Within harmonic transition-state theory on r2SCAN+rVV10//rev-vdW-DF2, conversion of the ring species cyclo[C(CH₂CH₃)CH₂CH₂CH₂CH₂]* to cyclo[C(CH₂CH₃)CH₂CH₂CH₂CH]* with release of H* onto Ru(0001) (remark: the same calculation in rev-vdW-DF2 missed its lab check on barriers; the saddle is mainly another motion than the bond's breaking) is found to have a log10 of the forward rate constant in s⁻¹ (200 °C) of 10.9, a log10 of the forward rate constant in s⁻¹ (300 °C) of 11.2, a log10 of the forward rate constant in s⁻¹ (400 °C) of 11.5 and a log10 of the backward rate constant in s⁻¹ (300 °C, per site at unit coverages) of 2.4.